DFT results

When the 12 O atoms (those within 4 Å of the defect) at an O vacancy (charge 0; the missing O was bonded to 2 In and 1 Zn; nearest metals In at 1.8 Å, In at 1.9 Å, Zn at 2.0 Å, Ga at 3.0 Å and Zn at 3.4 Å) in amorphous InGaZnO4 cooled from the melt at 3 K/ps is calculated with DFT-r2SCAN (remark: not checked against measurements; a learned potential made the glass), the mean initial-state O 1s core-level shift (CLS) in binding energy vs. the same atoms without the defect is -0.05 eV.